First-principles data

HSE06 + SOC gives electron carriers in chalcopyrite-ordered Ga<sub>2</sub>SbAs a Seebeck coefficient at 600 K and a carrier concentration of 1e+18 cm⁻³ of -333 uV/K, a Seebeck coefficient at 600 K and a carrier concentration of 1e+19 cm⁻³ of -228 uV/K and a Seebeck coefficient at 600 K and a carrier concentration of 1e+20 cm⁻³ of -142 uV/K.